Computed values

With rev-vdW-DF2, we obtain for atomic iodine adsorbed on rhodium (111) with fluorine preadsorbed at 11.9 atoms/nm² (simulation cell of 1.01 nm² in the surface plane) a shortest bond from adsorbate I to surface Rh of 2.58 Å.